Q: What does r²SCAN-D4//ωB97X-D3(BJ) give for the gas-phase dissociative ionization e⁻ + HiPr-amd → (CH3)2CHNC(CH3)NH + iPr⁺ + 2 e⁻ (parent molecule: N,N'-diisopropylacetamidine)?
A: The thermochemical threshold energy at 0 K is 10.43 eV.

Task: estimate the r²SCAN+rVV10 result for a gallium dangling bond back-bonded to three nitrogen atoms near the interface of Si3N4 on polar Al0.25Ga0.75N faces (0.6 Å into the Al0.25Ga0.75N from interface 1, the metal face, (0001), of Al0.25Ga0.75N against Si3N4, total charge 0, reaction: Ga• + H2 → Ga-H + H) (remark: one path at one site in one model; the released atom ends up bonded, not free; an end point may not be fully relaxed; the path dips below its start; not checked against measurements).
Answer: energy of the initial state relative to the neutral dangling bond alone and H2 in the gas 0.60 eV

Task: estimate the r²SCAN+rVV10 result for AlHMe2 adsorbed on amorphous SiO2 with 4.1 OH per nm² (molecular adsorption, coverage 0.69 nm⁻²) (remark: one small patch, and a learned potential made the glass; the surface is metastable, as it has a lower form; at best metastable, as a reacted form is lower in r2SCAN+rVV10).
Answer: shortest bond from adsorbate Al to surface O 1.97 Å, largest change in Al-H bond length on adsorption 0.060 Å and largest change in Al-C bond length on adsorption 0.010 Å

Task: estimate the HSE06 ΔSCF on r²SCAN+rVV10 geometries result for a Cl atom (in ClMoO2; bonded to Mo) of the adsorbed product of the step O-H* + MoO2Cl2 → O-MoO2Cl* + HCl on 4H-SiC(0001) surface functionalized with one OH at each top-layer Si site (adsorbate coverage of 1.02 per nm²) (remark: not checked against measurements; an idealized termination; the product may have lower forms).
Answer: core-level Cl 2p3/2 binding-energy shift (relative to Cl bonded to Mo in gaseous MoO2Cl2) -3.20 eV

Task: estimate the PBEsol on rescaled r²SCAN geometries result for S bound to the N vacancy in TiN in Fm-3m (S coordinated by 6 Ti, vacancy formation energy included, S from H2S releasing H2, removed N referenced to elemental N) (remark: not checked against measurements).
Answer: solution energy (without zero-point energy) 3.46 eV and solution energy (with zero-point energy from r2SCAN) 3.41 eV

Q: What does DFT-r2SCAN give for interstitial molecular O2 in amorphous In-Ga-Zn-O with In:Ga:Zn of 2:1:2 (charge -2, as a peroxide ion, with O bonded to Zn at 2.07 Å, Zn at 2.08 Å, In at 2.28 Å, and O bonded to Zn at 2.15 Å, In at 2.24 Å) (remark: a learned potential made the glass)?
A: The O-O bond length is 1.495 Å, the highest harmonic wavenumber of the defect's atoms, with the host held is 842 cm-1 and the mean Bader charge of that O is -0.70 e.

Q: What does HISS give for calcium substituting for hafnium in monoclinic HfO2 (M_tot = 0 μ_B at q = 0, M_tot = 1 μ_B at q = -1, metastable state at q = -1) (remark: one charge is never the lowest (negative U); the carrier changes its orbital on the way; one vibration describes it poorly; the host also self-traps holes; from an extrapolated curve; such barriers missed their lab check, and real ones can be far lower)?
A: The Marcus capture barrier (hole capture at charge -1) is 0.23 eV.

Task: estimate the r²SCAN+rVV10 result for a gain peak (mostly the Ge-H stretch of GeH bonded to three Ge) in the infrared difference spectrum (after less before, reacting groups only, field normal to the surface, 20 cm-1 line width) of the step AsH3(g) → AsH2* + H* (at two bonded surface atoms (bare Ge and bare Ge)) on otherwise hydrogen-covered germanium (110) face (1.4 nm² per periodic cell) (remark: not checked against measurements; this method's intensities are noisy on Si and Ge, and weak ones by twofold or more; the product may have lower forms).
Answer: infrared intensity gained (per cell, as that of one line of the same height) 24 km/mol

Task: estimate the PBEsol ΔSCF on r²SCAN+rVV10 geometries result for a surface Zr atom (bonded to 6 O; 2.1 Å below the surface's top heavy atom; one of 3 alike) of hydroxylated monoclinic (-111) ZrO2 with surface densities of 2.3 × 10¹⁴ cm⁻² terminal OH, 2.3 × 10¹⁴ cm⁻² bridging OH and 2.3 × 10¹⁴ cm⁻² H2O (remark: its lab check passed, but had no case like this; its calibration, in a metal, may not carry over; less sure for a transition metal in a compound).
Answer: core-level Zr 3d5/2 binding energy (from the vacuum level, calibrated to one measured line) 186.08 eV

Q: What does DFT-PBEsol give for randomly placed Si atoms on Ta sites in Ta in Im-3m (12.0 per 100 lattice sites)?
A: The shortest distance from Si to the nearest Si is 2.65 Å, the shortest distance from Si to the nearest Ta is 2.48 Å and the shortest distance from Ta to the nearest Ta is 2.64 Å.

Q: What does r²SCAN with half a core hole give for a hydroxyl's O at interstitial H (charge +1) in a-InGaZnO (In:Ga:Zn = 10:1:1) (remark: such values missed their lab check; a learned potential made the glass; some sites aren't minima in HSE06; some sites include a lasting rearrangement of the glass)?
A: The centroid of the O K-edge absorption (over 528 to 548 eV, with 1 eV broadening, calibrated to ZnO's measured peak, mean over the 4 sites where it's bonded to 2 In and 1 Zn) is 539.83 eV, the centroid of the O K-edge absorption (over 528 to 548 eV, with 1 eV broadening, calibrated to ZnO's measured peak, mean over the 7 sites where it's bonded to 3 In) is 539.81 eV, the shift of the onset of the O K-edge absorption (relative to the same atom without the defect, mean over 15 sites) is 2.22 eV, the shift of the onset of the O K-edge absorption (relative to the same atom without the defect, lowest of 15 sites) is 1.17 eV, the shift of the onset of the O K-edge absorption (relative to the same atom without the defect, highest of 15 sites) is 2.59 eV and the scatter (1σ) of the shift of the onset of the O K-edge absorption (over 15 sites) is 0.38 eV.

Task: estimate the transition-state theory on r²SCAN+rVV10 result for H2O adsorbed on a full inhibitor layer of bis(dimethylamino)dimethylsilane (bound by SiMe2(NMe2)2 + H* → SiC4H12N* + C2H7N; 1.4 per nm²) on Cu2O(100) with 5.6 bridging OH/nm² (model of native copper oxide) (in-plane cell area 1.43 nm²) (remark: this method missed its lab check on layers' densities and losses).
Answer: Arrhenius activation energy of molecular desorption (250 °C) 0.58 eV, log10 of the prefactor of molecular desorption in s⁻¹ (250 °C) 16.1, log10 of the rate constant of molecular desorption in s⁻¹ (150 °C) 9.1, log10 of the rate constant of molecular desorption in s⁻¹ (250 °C) 10.5, log10 of the rate constant of molecular desorption in s⁻¹ (350 °C) 11.3 and log10 of the rate constant of molecular desorption in s⁻¹ (450 °C) 12.0

Task: estimate the HSE06 on r²SCAN geometries result for an O atom (bonded to 3 In; to 4 In without the defect; 2.87 Å from the defect) at an O vacancy (charge +2; the missing O was bonded to 2 In and 2 Zn; nearest metals In at 2.2 Å, Zn at 2.3 Å, Zn at 2.4 Å, In at 2.5 Å and In at 3.4 Å) in a-InGaZnO (In:Ga:Zn = 4:2:3) (remark: such values missed their lab check; a learned potential made the glass).
Answer: quadrupole coupling C_Q of ¹⁷O 4.40 MHz

Task: estimate the PBEsol on HSE06 geometries result for As on Si's site next to interstitial C in diamond cubic Si in Fd-3m (charge 0, spin 1/2, about Cs symmetry, nucleus: Si with 4 Si at 2.35 to 2.36 Å, 3.32 Å from the atom with the most spin, mean of 2 alike) (remark: sensitive to the k-mesh).
Answer: net spin on the atom (in its Voronoi cell) 0.031 electrons

Task: estimate the ωB97M-V//ωB97X-D3(BJ) result for gaseous Os(OH)4 (name: tetrahydroxoosmium) (remark: not checked against measurements; unsure, as CCSD(T) disagrees; a ground state's spin is unsure).
Answer: vertical ionization energy 9.17 eV

Task: estimate the rev-vdW-DF2 result for the reaction CH3C(CH)NH2* → CH3C(C)NH2* + H* on Rh(111) (remark: this method missed its lab check).
Answer: activation barrier from the adsorbed reactant 0.41 eV

Task: estimate the transition-state theory on r²SCAN+rVV10 result for the reaction [S]* + Hf(MeCp)2Me(OMe) → Me* + [S]Hf(MeCp)2(OMe)* (Hf(MeCp)2Me(OMe) = methoxo(methyl)bis(methylcyclopentadienyl)hafnium) at a full inhibitor layer of butanethiol (bound by BuSH → C4H9* + S* + ½ H2; 2.7 per nm²) on bare W(110) slab (1.48 nm² supercell, gas pressure 10 Pa) (remark: not checked against measurements; from a constrained structure, not a true saddle; the product can fall back, so it assumes a further step that takes 1 s; with estimated vibrations).
Answer: log10 of the net rate per site in s⁻¹, ignoring competing reactions (150 °C) -22.5, log10 of the net rate per site in s⁻¹, ignoring competing reactions (250 °C) -21.6 and log10 of the net rate per site in s⁻¹, ignoring competing reactions (350 °C) -20.8

Task: estimate the DFT-r2SCAN result for one H substituting for O in amorphous In-Ga-Zn oxide (In:Ga:Zn = 1:3:2) (q = -1, H–In = 1.79 Å, H–Zn = 2.11 Å, nearest O at 2.52 Å from H) (remark: a learned potential made the glass; this method's wavenumbers just missed their lab check).
Answer: highest harmonic wavenumber of H 1612 cm-1 and Bader charge of H -0.44 e

Q: What does CCSD(T)//ωB97X-D3(BJ) give for the gas-phase dissociative ionization e⁻ + InCl(NH3) → In(NH3)⁺ + Cl + 2 e⁻ (remark: not checked against measurements)?
A: The thermochemical threshold energy at 0 K is 9.44 eV.

Q: What does HSE06 + transition-state theory with r²SCAN prefactors give for interstitial H in amorphous In2O3 (mean over sites) (remark: a learned potential made the glass; not checked against measurements; in r2SCAN it would probably ionise first at most sites; a larger cell would probably lower r2SCAN's barrier at some sites)?
A: The log10 of the lowest-barrier hop's rate per second (charge -1, H moves among the metals, at 100 °C) is 2.7, the log10 of the lowest-barrier hop's rate per second (charge -1, H moves among the metals, at 250 °C) is 5.7 and the log10 of the lowest-barrier hop's rate per second (charge -1, H moves among the metals, at 400 °C) is 7.3.

Q: What does rev-vdW-DF2 give for O atom adsorbed on Mo(110) at an O precoverage of 10.7 nm⁻² (slab cell with a surface area of 1.12 nm²) (remark: the layer has a lower arrangement that the search missed)?
A: The shortest bond from adsorbate O to surface Mo is 1.98 Å.

Task: estimate the DFT-r2SCAN result for Sc2Os5B4 in Pbam (structure optimized with r2SCAN, axes chosen so that b > a > c).
Answer: product ρλ of resistivity and mean free path (constant mean free path, along a) 97.7 ×10⁻¹⁶ Ω m², product ρλ of resistivity and mean free path (constant mean free path, along b) 38.0 ×10⁻¹⁶ Ω m², product ρλ of resistivity and mean free path (constant mean free path, along c) 52.0 ×10⁻¹⁶ Ω m² and product ρλ of resistivity and mean free path (constant mean free path, from the conductivity's mean over directions) 53.8 ×10⁻¹⁶ Ω m²

Q: What does HSE06 on r²SCAN+rVV10 geometries give for Cr-substituted AlN in the layered hexagonal phase, kept flat, with Cr at 33.3% cation-site occupancy (σ = 0, single SQS configuration, Al32Cr16N48) (remark: not checked against measurements; a structure has almost no gap, so the k-mesh may be too coarse; an electronic state is unsure; sensitive to the k-mesh or electronic state)?
A: The energy relative to the wurtzite phase is -10.6 meV per formula unit.

Task: estimate the DFT-r2SCAN result for Sn on Ta's site in Ta2N in P-31m.
Answer: Bader charge of Sn 0.17 e, magnetic moment of Sn 0.0 μB, relaxation volume 4.5 Å³, shortest Sn-N distance 2.33 Å and shortest Sn-Ta distance 2.90 Å